Simulation summary

GGA-PBEsol gives Ni_4/RuO2(110) (clean surface) (minimum-energy surface-parallel geometry) (remark: the program warned about an electronic state; the slab's magnetism may be an artefact) a min. d(Ni–Ni), intracluster of 2.24 Å, a minimum distance to surface O atoms of 1.86 Å, a net Bader charge of the cluster of 1.40 e, a total Hirshfeld spin moment of the cluster of 2.4 μ_B and an adhesion energy of the cluster to the support, without cluster relaxation energy (positive = attractive) of 8.75 eV. r²SCAN+rVV10 predicts that a 6-atom Ni cluster on β-Si3N4(10-10) with 4.5 NH2 and 4.5 NH per nm² (lowest flat-lying form) (remark: the flat form isn't level) has a min. d(Ni–Ni), intracluster of 2.21 Å, a minimum distance to surface N atoms of 1.98 Å, a net Bader charge of the cluster of -0.07 e, a total Hirshfeld spin moment of the cluster of 4.2 μ_B and an adhesion energy of the cluster to the support, without cluster relaxation energy (positive = attractive) of 4.41 eV. r²SCAN+rVV10 gives a 2-atom Ni cluster on bare wurtzite ZnO(10-10) (lowest flat-lying form) a min. d(Ni–Ni), intracluster of 2.27 Å, a minimum distance to surface O atoms of 1.88 Å, a net Bader charge of the cluster of 0.42 e, a total Hirshfeld spin moment of the cluster of 2.2 μ_B and an adhesion energy of the cluster to the support, without cluster relaxation energy (positive = attractive) of 4.19 eV.